DFT results

| Formula | Case | Theory | Remark | Result |
|---|---|---|---|---|
| loss of one Cl atom from adsorbed SiCl3CH2CHCH2 to the Ni/Si-terminated NiSi(111) surface, leaving SiCl2CH2CHCH2* and Cl* | - | optB88-vdW//rev-vdW-DF2 | the same calculation in rev-vdW-DF2 missed its lab check | E_a from the adsorbed reactant 0.83 eV; energy of the activated complex relative to the reactant in the gas phase -1.04 eV |
| a-Al2O3 (7.2 OH/nm²) | reaction Mo(CO)6 → Mo(CO)5* + CO at a full inhibitor layer of benzenethiol (bound by PhSH + OH* → C6H5S* + H2O; 2.7 per nm²), less one molecule per cell,, 1.11 nm² cell | HSE06-D3(BJ)//r2SCAN+rVV10 | not checked against measurements; one patch of a glass that a learned potential made; the slab has a lower form | E_TS relative to the separated reactants 0.88 eV; activation barrier from the adsorbed state 1.60 eV; energy of the adsorbed products relative to the separated reactants 0.56 eV; energy of the separated products relative to the separated reactants 0.57 eV |
| substrate-free ZrO2 film 4 cation layers thick, cut parallel to the (110) plane of the tetragonal P42/nmc crystal | indexed on a 3.6 × 3.6 × 5.2 Å cell, in-plane lattice relaxed, with areas as cut, bare, held to its symmetry | HSE06 on r2SCAN+rVV10 geometries | not checked against measurements; keeps its phase only while its symmetry is held; the k-mesh can miss a band edge | ionization energy averaged over both surfaces 8.32 eV; depth of the conduction band minimum below the vacuum level, averaged over both faces 3.72 eV; theoretical band-gap energy (counting any surface states) 4.6 eV |
| Cu at the Rh/TiN coincidence phase boundary with (111) planes facing each other and N-terminated TiN | one solute atom per 1.00 nm², matched at 16:13 surface cells, rotated by 13.9°, TiN strained by -0.4% and -0.4% | r2SCAN meta-GGA | not checked against measurements; an idealized interface, with no sites tried inside the TiN; the host has moments that may be an artifact | E_seg,FS (solute, bulk Rh substitutional site to Rh fracture surface, negative if bound) -0.38 eV |